Ge dangling bond with mixed back-bonding (two Si, one Ge) near SiO₂-covered relaxed Si₀.₇₅Ge₀.₂₅(001), 0.9 Å into the Si0.75Ge0.25 from interface 1, total charge +1, reaction: Ge-H → bare Ge + H in a nearby bond | DFT-r2SCAN (remark: one path at one site in one model; the products have a lower arrangement; the same calculation in HSE06 missed its lab check) | Ea,rev 0.30 eV
β-Si3N4(0001) with 6.0 NH2 and 6.0 NH per nm², etch step (*N)2(*NH)Si(NH2) + HF(g) + HF(g) → (*N)(*NH)SiF(NH2) + *NH + HF(g) (HF breaking the Si-N back bond (to *N), with a second HF as the proton's relay), 1.50 nm² cell | RPBE//r2SCAN+rVV10 (remark: r2SCAN+rVV10 missed its lab check on barriers; a higher saddle may lie on the way; the saddle covers only a later part of the step; the saddle covers only part of the step) | reverse barrier from an intermediate 0.06 eV
Cl-Si(100) surface (2×1, 1 Cl on each dimer atom), etch step ClF(g) → Cl (on the site's neighbour Si and a further Si) + F (on the site's own Si), with the surface's Si-Si parted, and Si-Cl formed (the first reaction of ClF near the Si-Si dimer bond of (*Si)2(*SiCl)SiCl), 1.18 nm² cell | HSE06-D3(BJ)//r2SCAN+rVV10 (remark: r2SCAN+rVV10 missed its lab check on barriers; a ligand bridges two atoms, which the equation doesn't show; a state is metallic, and so sensitive to the k-mesh; another bond may react more easily; its electronic state is in doubt) | Ea,rev 3.56 eV
amorphous SiO₂ surface with 4.1 OH nm⁻², etch step (*O)2SiF2 + HF(g) + NH3(g) → (*O)SiF3 + *OH + NH3(g) (HF breaking the Si-O back bond, with NH3 as the proton's relay), at a site where one Si atom starts bonded to F at 1.58, F at 1.58, O at 1.59, O at 1.61 Å, 1.45 nm² cell | ωB97M-V//r2SCAN+rVV10 (remark: r2SCAN+rVV10 missed its lab check on barriers; a barrierless path may exist; a higher saddle may lie on the way; one patch of a glass that a learned potential made; one site of one small amorphous model; the product is barely a minimum; the reference surface relaxed to a lower form; the saddle covers only a later part of the step; the saddle covers only part of the step; the surface is metastable, as it has a lower form) | Ea,rev (from the adsorbed products) 0.06 eV